Computed values

Crystal, Space group, Case, Functional, Remark, Result
C16H4Cl4N4, P-1, -0.5% biaxial strain in the (001) plane, r2SCAN+D3(BJ), -, elastic strain energy 0.032 meV/atom; average in-plane stress (σxx + σyy)/2 (tensile > 0) -0.065 GPa
hafnium zirconium platinum antimonide Hf₃Zr₃PtSb₂, No. 189, +2% (0001) biaxial strain, PET-OMat-S (machine-learned potential), -, elastic strain energy 7.009 meV/atom; average in-plane stress (σxx + σyy)/2 (tensile > 0) 3.034 GPa
ordered Mg₀.₂₅Zn₀.₇₅O, No. 6, "uniaxial strain ∥ [001]: +1.5%, transverse dimensions constant", rigid-ion Morse (force field), -, elastic strain energy 1.633 meV/atom; axial stress under uniaxial loading (tensile positive) 2.949 GPa
intermetallic V₂NiRh, No. 63, +2% uniaxial deformation along [100], MACE-MPA-0 (machine-learned potential), -, elastic strain energy 0.602 meV/atom; axial stress under uniaxial loading (tensile positive) 0.754 GPa
ordered Sn₀.₁₈₇₅Ge₀.₇₅Si₀.₀₆₂₅, No. 160, "biaxially strained by +1.6% in the (0001) plane, cell otherwise fixed", HSE06, -, elastic strain energy 6.517 meV/atom; average in-plane stress (σxx + σyy)/2 (tensile > 0) 2.452 GPa
Pt₂SnGeSe₂, No. 4, -1.5% (001) biaxial strain, PBEsol, -, elastic strain energy 7.782 meV/atom; average in-plane stress (σxx + σyy)/2 (tensile > 0) -4.286 GPa
AlAsSSe₃, No. 1, -0.8% uniaxial deformation along [010], PET-MAD-S 1.6 (machine-learned potential), -, elastic strain energy 0.116 meV/atom; axial stress under uniaxial loading (tensile positive) -0.170 GPa
ordered MgS₀.₁₂₅Se₀.₈₇₅, No. 156, -4.5% (0001) biaxial strain, r²SCAN, -, elastic strain energy 30.92 meV/atom; average in-plane stress (σxx + σyy)/2 (tensile > 0) -4.457 GPa
zinc manganese titanium oxide ZnMn₂TiO₆, No. 146, -1.5% (0001) biaxial strain, PET-OMat-S (machine-learned potential), -, elastic strain energy 5.113 meV/atom; average in-plane stress (σxx + σyy)/2 (tensile > 0) -5.154 GPa
intermetallic Ti₅TaRu₆, No. 65, -2% (100) biaxial strain, PET-OMat-S (machine-learned potential), -, elastic strain energy 14.90 meV/atom; average in-plane stress (σxx + σyy)/2 (tensile > 0) -8.286 GPa
Sr₃Sb₂P, No. 189, +1.2% shear deformation between [11̄00] and [112̄0], GAM, -, elastic strain energy 0.278 meV/atom; shear stress component 0.209 GPa
intermetallic In₅Sn₂, No. 12, +1.5% uniaxial deformation along [100], r²SCAN, -, elastic strain energy 0.871 meV/atom; axial stress under uniaxial loading (tensile positive) 0.693 GPa
intermetallic TaZn₇, No. 225, +1.5% uniaxial deformation along [111], OFR2, doubtful, elastic strain energy 0.894 meV/atom
Cs₄Tl₄Te₄SeS, No. 2, -1.5% (001) biaxial strain, PBEsol, -, elastic strain energy 1.262 meV/atom; average in-plane stress (σxx + σyy)/2 (tensile > 0) -0.313 GPa
Cu₄PbSiS₄Se₂, No. 8, "biaxially strained by -3.6% in the (001) plane, cell otherwise fixed", SevenNet-0 (machine-learned potential), -, elastic strain energy 22.07 meV/atom; average in-plane stress (σxx + σyy)/2 (tensile > 0) -4.574 GPa
α-manganese sulphate, -, +3% shear deformation between [010] and [100], MACE-MPA-0 (machine-learned potential), -, elastic strain energy 0.857 meV/atom; shear stress component 0.710 GPa
calcium manganese phosphide CaMn₂P₂, No. 139, "biaxially strained by +1% in the (001) plane, cell otherwise fixed", MACE-MPA-0 (machine-learned potential), -, elastic strain energy 2.541 meV/atom; average in-plane stress (σxx + σyy)/2 (tensile > 0) 2.682 GPa
Mg2Y3Sn, P-3m1, +1.2% biaxial strain in the (0001) plane, SevenNet-0 (machine-learned potential), -, elastic strain energy 1.879 meV/atom; average in-plane stress (σxx + σyy)/2 (tensile > 0) 0.908 GPa
vanadium cobalt silicide VCoSi, No. 62, +1% (010) biaxial strain, MACE-MPA-0 (machine-learned potential), -, elastic strain energy 1.543 meV/atom; average in-plane stress (σxx + σyy)/2 (tensile > 0) 1.906 GPa
Ga₂S₂Te, No. 109, -3% (110) biaxial strain, SevenNet-0 (machine-learned potential), -, elastic strain energy 5.410 meV/atom; average in-plane stress (σxx + σyy)/2 (tensile > 0) -1.116 GPa
CuGaSi₂O₆, No. 146, -1% (0001) biaxial strain, r²SCAN, -, elastic strain energy 3.259 meV/atom; average in-plane stress (σxx + σyy)/2 (tensile > 0) -5.513 GPa
LaY3Ag2, P4/mmm, +2.4% uniaxial strain along [110], SevenNet-l3i5 (machine-learned potential), -, elastic strain energy 2.251 meV/atom; axial stress under uniaxial loading (tensile positive) 1.073 GPa
beta-Ge3N4, P63/m, +2.4% shear strain between [1-100] and [11-20], MACE-MPA-0+D3(BJ) (machine-learned potential), -, elastic strain energy 0.956 meV/atom; shear stress component 1.132 GPa
TaP (tantalum monophosphide), No. 109, -3% (100) biaxial strain, vdW-DF-cx, -, elastic strain energy 30.52 meV/atom; average in-plane stress (σxx + σyy)/2 (tensile > 0) -10.70 GPa